First-principles data

Within Boltzmann equation in the hybrid HSE06, Cs7Cu7O12(O2)2 (C2/m) (temperature: 300) is found to have an average κL at 300 K (HSE06, BTE) of 0.58 W/(m·K), a phonon thermal conductivity κph in the direction where it is lowest, from the Boltzmann equation with HSE06 at 300 K of 0.49 W/(m·K), a ratio of κL along the most conductive direction to that along the least conductive at 300 K (Boltzmann transport, HSE06) of 1.43, a HSE06 mean relative line width of the phonon modes at 300 K from the Peierls-Boltzmann equation of 6.60 % and a coherence fraction κC/κL at 300 K (HSE06, BTE) of 41.42 %.
CsTaB2O6 (010) (Pmn2_1, #31) was studied in r2SCAN+rVV10, where its γ_surf equals 0.58 J m⁻².
Lu2FeCo3 (P4_332, #212) was studied in r²SCAN, where its volumetric mass density equals 10.77 g/cm3, its decomposition energy (negative if stable) equals 16 meV atom⁻¹, its cohesive energy equals 4.78 eV atom⁻¹ and its N(EF) equals 0.95 per eV per atom.
Within r2SCAN+rVV10, YTe2S (Cmcm) is found to have a degree of current spin polarization (negative when minority-spin dominated) of 0.00 %, a √⟨v_F²⟩ of 17.44 10⁵ m/s, a smallest principal plasma frequency of 0.31 eV, an electron mean free path–resistivity product λρ_0 of 18.8 10⁻¹⁶ Ω m², a best-axis ρλ product of 12.1 10⁻¹⁶ Ω m² and a free-carrier plasma frequency along the direction where it is highest of 8.45 eV.